vdW-DF-C09 run on CaPtGa6 (P4/mmm) (remark: doubtful: it includes the strain energy of another functional's geometry) finished: energy of formation = -0.46 eV per atom
SevenNet-l3i5 (machine-learned potential) run on orthorhombic TaNbNi (Fmmm) finished: volume = 15.8 Å³ per atom
r2SCAN run on tetragonal Cu2PtAl3 (P4/mmm) finished: elastic constant C33 = 249.4 GPa, elastic constant C44 = 104.8 GPa, Poisson's ratio (Hill average) = 0.363
PBEsol run on tetragonal Pb2HfNbO6 (I4mm) finished: volume = 13.7 Å³ per atom